## aqueous half-reaction [MoCl3(OH)2(H2O)]⁻ + H⁺ + e⁻ ⇌ [MoCl3(OH)(H2O)2]⁻
PBE0-D3(BJ)/SMD//B3LYP-D4 with no outer waters results
remark: the same calculation in ωB97M-V/SMD missed its lab check; the method's mean absolute error on like measurements is 0.38 V
standard reduction potential vs SHE: -0.07 V

## aqueous half-reaction [CrF(H2O)5]²⁺ + e⁻ ⇌ [CrF(H2O)5]⁺
ωB97M-V/C-PCM//B3LYP-D4 with no outer waters and a literature proton hydration energy results
remark: the same calculation in ωB97M-V/SMD missed its lab check
standard reduction potential vs SHE: 0.44 V

## the aqueous half-reaction [Ce(OH)(H2O)7]³⁺ + H⁺ + e⁻ ⇌ [Ce(H2O)8]³⁺
r2SCAN-D4/SMD//B3LYP-D4 with no outer waters results
remark: the same calculation in ωB97M-V/SMD missed its lab check; the method's mean absolute error on like measurements is 0.26 V; Ce's f orbital was held fixed, which can move it by several kJ/mol
standard reduction potential vs SHE: 1.23 V

## aqueous half-reaction [MoOF5(OH)]²⁻ + H⁺ + e⁻ ⇌ [MoOF5]²⁻ + H2O
PBE0-D3(BJ)/SMD//B3LYP-D4 with 12 explicit outer waters results
remark: the method's mean absolute error on like measurements is 0.19 V
standard reduction potential vs SHE: 1.57 V